crystal; case; method; remark; result
Co solute at the CSL-matched Mo(110)‖Ti(0001) interface; one solute atom per 1.05 nm², matched at 15:14 surface cells, rotated by 0.4°, Ti strained by 1.4% and -0.6%; RPBE; "the same calculation in r2SCAN missed its lab check; an idealized interface, with no sites tried inside the Ti; the partner has distorted; the host has moments that may be an artifact"; Rice-Wang ΔW_sep per solute, solute retained on the cleaved Mo surface (< 0 embrittling) 1.23 eV
Hf-doped Σ19 (116)[1-10] symmetric tilt grain boundary in bcc Mo; one solute atom per 0.61 nm²; r2SCAN; only its sign was checked against measurements; "effect of solute on work of separation, per solute atom, Rice-Wang (positive = cohesion-enhancing, negative = embrittling), without solute rearrangement to other surface sites 0.67 eV; change in ideal work of separation per area, solute remaining where cleavage leaves it 0.18 J m⁻²"
Ru substituting for Ti at the coincidence interface of C54 TiSi2(001) with Si-terminated 3C-SiC(111); one solute atom per 0.59 nm², matched at 3:7 surface cells, rotated by 10.7°, SiC strained by 1.6% and 1%, with a the shortest axis and c the longest; PBEsol; "the same calculation in r2SCAN missed its lab check; an idealized interface, with no sites tried inside the SiC; includes a transfer of charge that parted faces wouldn't have"; Rice-Wang change in work of separation per solute atom, solute on the SiC fracture surface (negative if embrittling) 2.79 eV
substitutional Cl on the Sc sublattice at the Al3Sc(111)/N-terminated wurtzite AlN(000-1) coincidence interface; one solute atom per 1.16 nm², matched at 4:13 surface cells, rotated by 13.9°, AlN strained by 3.2% and 3.2%; RPBE; "the same calculation in r2SCAN missed its lab check; an idealized interface, with no sites tried inside the AlN; a lower, rearranged form isn't counted; the conductor would break within itself first; the fracture surfaces are metastable; includes a transfer of charge that parted faces wouldn't have"; Rice-Wang change in work of separation per solute atom, solute on the AlN fracture surface (negative if embrittling) 0.03 eV
aluminum segregated at the Ir(111)∥TiN(001) coincidence interface; one solute atom per 1.02 nm², matched at 16:11 surface cells, rotated by 4.3°, TiN strained by 3.6% and 0.3%; RPBE; "the same calculation in r2SCAN missed its lab check; an idealized interface, with no sites tried inside the TiN"; Rice-Wang change in work of separation per solute atom, solute on the TiN fracture surface (negative if embrittling) 2.65 eV
Ge in the Σ5 (001) twist grain boundary of FCC Cu; one solute atom per 0.64 nm²; r2SCAN; only its sign was checked against measurements; "Δ(2γ_int) per solute atom in the Rice-Wang model, solute at its most stable site on either fracture surface (negative = embrittling) -0.47 eV; work of separation with solute minus that without, per area (solute at the most stable site of either fracture surface) -0.12 J m⁻²"
Zn segregated at the Σ9 (114)[1-10] symmetric tilt grain boundary in fcc Ir; one solute atom per 1.25 nm²; r2SCAN; "only its sign was checked against measurements; the parted cell's thin grains changed as it relaxed"; "Δ(2γ_int) per solute atom in the Rice-Wang model, solute at its most stable site on either fracture surface (negative = embrittling) -0.81 eV; work of separation with solute minus that without, per area (solute at the most stable site of either fracture surface) -0.10 J m⁻²"
Pd substituting for Al at the (211) twin boundary in θ-CuAl2; one solute atom per 0.74 nm²; RPBE; not checked against measurements; effect of solute on work of separation, per solute atom, Rice-Wang (positive = cohesion-enhancing, negative = embrittling), without solute rearrangement to other surface sites 0.48 eV
interstitial O at the Σ9 (221)[1-10] symmetric tilt grain boundary in fluorite CoSi2; one solute atom per 1.27 nm²; PBEsol; not checked against measurements; effect of solute on work of separation, per solute atom, Rice-Wang (positive = cohesion-enhancing, negative = embrittling), without solute rearrangement to other surface sites -1.38 eV
Cu substituting for Si at the coincidence interface of tetragonal MoSi2(110) with β-Si3N4(0001); one solute atom per 0.53 nm², matched at 3:1 surface cells, rotated by 29.9°, Si3N4 strained by 3.1% and 2.8%; PBEsol; "the same calculation in r2SCAN missed its lab check; an idealized interface, with no sites tried inside the Si3N4; the fracture surfaces are metastable"; Rice-Wang change in work of separation per solute atom, solute on the MoSi2 fracture surface (negative if embrittling) -0.96 eV
S substituting for Si at the coincidence interface of tetragonal MoSi2(110) with O-terminated α-quartz SiO2(0001); one solute atom per 1.59 nm², matched at 9:7 surface cells, rotated by 19°, SiO2 strained by 4.4% and 4%; PBEsol; "the same calculation in r2SCAN missed its lab check; an idealized interface, with no sites tried inside the SiO2; the partner has distorted; the conductor would break within itself first; the fracture surfaces are metastable; the bare oxygen-rich face may have a lower form"; Rice-Wang change in work of separation per solute atom, solute on the MoSi2 fracture surface (negative if embrittling) -1.64 eV
palladium at the coincidence-lattice interface of molybdenum (110) with the tantalum-terminated (0001) face of WC-type TaN; one solute atom per 1.05 nm², matched at 15:14 surface cells, rotated by 0.4°, TaN strained by 1.4% and -0.7%; r2SCAN; "this method missed its lab check; an idealized interface, with no sites tried inside the TaN; the host has moments that may be an artifact"; "Rice-Wang ΔW_sep per solute, solute retained on the cleaved Mo surface (< 0 embrittling) -0.57 eV; change in work of separation per unit area (solute on the Mo fracture surface) -0.09 J m⁻²"
NiSi (MnP-type), (011) twin boundary, Mg on Ni site; one solute atom per 0.66 nm²; r2SCAN; not checked against measurements; "Δ(2γ_int) per solute atom in the Rice-Wang model, solute at its most stable site on either fracture surface (negative = embrittling) -1.56 eV; work of separation with solute minus that without, per area (solute at the most stable site of either fracture surface) -0.38 J m⁻²; surface segregation energy from a substitutional site in bulk NiSi, solute at its most stable site on either fracture surface (negative if bound) -2.39 eV"
Mg at the Rh(111)/TiN(111) coincidence interface with N-terminated TiN; one solute atom per 1.00 nm², matched at 16:13 surface cells, rotated by 13.9°, TiN strained by -0.4% and -0.4%; r2SCAN; "this method missed its lab check; an idealized interface, with no sites tried inside the TiN; the host has moments that may be an artifact"; "Rice-Wang ΔW_sep per solute, solute retained on the cleaved Rh surface (< 0 embrittling) 0.39 eV; change in work of separation per unit area (solute on the Rh fracture surface) 0.06 J m⁻²"
germanium at the coincidence-lattice interface of copper (111) with the tantalum-terminated (0001) face of WC-type TaN; one solute atom per 0.66 nm², matched at 4:3 surface cells, rotated by 30°, TaN strained by -0.6% and -0.6%; r2SCAN; "this method missed its lab check; an idealized interface, with no sites tried inside the TaN; the host has moments that may be an artifact; the conductor would break within itself first"; "Rice-Wang change in work of separation per solute atom, solute on the TaN fracture surface (negative if embrittling) -0.69 eV; segregation-induced change in W_sep per unit area (solute staying on the TaN fracture surface) -0.17 J m⁻²"
Si at the coincidence-site-lattice interface Ir(111)/bcc Ta(110); one solute atom per 0.77 nm², matched at 6:5 surface cells, rotated by 19.5°, Ta strained by 0.8% and -1.3%; r2SCAN; "this method missed its lab check; an idealized interface, with no sites tried inside the Ta; the conductor would break within itself first"; "Rice-Wang ΔW_sep per solute, solute retained on the cleaved Ta surface (< 0 embrittling) -0.09 eV; change in work of separation per unit area (solute on the Ta fracture surface) -0.02 J m⁻²"
interfacial S at coincident Ru(0001)/low-quartz SiO2(0001) (O-terminated); one solute atom per 0.82 nm², matched at 13:4 surface cells, rotated by 13.9°, SiO2 strained by -0.9% and -0.9%; r2SCAN; "this method missed its lab check; an idealized interface, with no sites tried inside the SiO2; the fracture surfaces are metastable; the bare oxygen-rich face may have a lower form"; "Rice-Wang ΔW_sep per solute, solute retained on the cleaved Ru surface (< 0 embrittling) -2.16 eV; change in work of separation per unit area (solute on the Ru fracture surface) -0.42 J m⁻²"
O solute at the CSL-matched Cu(111)‖Mo(110) interface; one solute atom per 1.11 nm², matched at 10:8 surface cells, rotated by 5.3°, Mo strained by 0.3% and -1.7%; r2SCAN; "this method missed its lab check; an idealized interface, with no sites tried inside the Mo; the conductor would break within itself first"; "Rice-Wang ΔW_sep per solute, solute retained on the cleaved Mo surface (< 0 embrittling) -2.71 eV; change in work of separation per unit area (solute on the Mo fracture surface) -0.39 J m⁻²"
interfacial N in the Ru(0001)/β-Si3N4(0001) coincidence-lattice supercell; one solute atom per 1.58 nm², matched at 25:3 surface cells, rotated by 30°, Si3N4 strained by 2.6% and 2.6%; r2SCAN; "this method missed its lab check; an idealized interface, with no sites tried inside the Si3N4; the fracture surfaces are metastable; includes a transfer of charge that parted faces wouldn't have"; "Rice-Wang change in work of separation per solute atom, solute on the Si3N4 fracture surface (negative if embrittling) 1.72 eV; segregation-induced change in W_sep per unit area (solute staying on the Si3N4 fracture surface) 0.17 J m⁻²"
Al substituting for Ti at the coincidence interface of C54 TiSi2(001) with bcc Ta(110); one solute atom per 1.18 nm², matched at 6:15 surface cells, rotated by 10.7°, Ta strained by 1.6% and 0.2%, with a the shortest axis and c the longest; PBEsol; "the same calculation in r2SCAN missed its lab check; an idealized interface, with no sites tried inside the Ta; the conductor would break within itself first"; Rice-Wang ΔW_sep per solute, solute retained on the cleaved Ta surface (< 0 embrittling) 0.15 eV
Σ3 (111)[1-10] symmetric tilt CSL boundary in CsCl-type IrAl with Ir substituted by Co; one solute atom per 0.62 nm²; RPBE; "not checked against measurements; the fracture surfaces are metastable"; Δ(2γ_int) per solute atom in the Rice-Wang model, solute at its most stable site on either fracture surface (negative = embrittling) -0.28 eV
W substituting for Si at the (131) twin boundary in C54 TiSi2; one solute atom per 0.73 nm², with a the shortest axis and c the longest; PBEsol; not checked against measurements; Δ(2γ_int) per solute atom in the Rice-Wang model, solute at its most stable site on either fracture surface (negative = embrittling) 0.08 eV
Hf at the Σ7 (21-30)[0001] symmetric tilt grain boundary in hcp Ru; one solute atom per 0.61 nm²; PBEsol; "only its sign in r2SCAN was checked against measurements; the host has moments that may be an artifact"; effect of solute on work of separation, per solute atom, Rice-Wang (positive = cohesion-enhancing, negative = embrittling), without solute rearrangement to other surface sites 0.46 eV
Ti substituting for Mo at the coincidence interface of tetragonal MoSi2(110) with Ta-terminated WC-type TaN(0001); one solute atom per 0.71 nm², matched at 4:9 surface cells, rotated by 0.1°, TaN strained by 2.8% and 2.5%; RPBE; "the same calculation in r2SCAN missed its lab check; an idealized interface, with no sites tried inside the TaN; the conductor would break within itself first"; Rice-Wang change in work of separation per solute atom, solute on the MoSi2 fracture surface (negative if embrittling) -0.40 eV